Calculated properties

borophosphosilicate glass (Si28B6P4O75, B:P:Si = 3:2:14), one CO2 molecule, migration bottleneck in a single cell, within a ring of 5 Si, 3 B, 1 P and 9 O, nearest atom of the unperturbed glass 1.69 Å from the center, C–O the shortest contact at 2.37 Å by PBE0-D3(BJ) on r2SCAN+rVV10 geometries (remark: not checked against measurements; the glass is a bond-switching model) -> permeation barrier (highest point on the lowest-barrier path through the glass, relative to the free gas) 1.44 eV, migration barrier from the lowest-energy site to the highest saddle point on the most favorable path through the glass 1.83 eV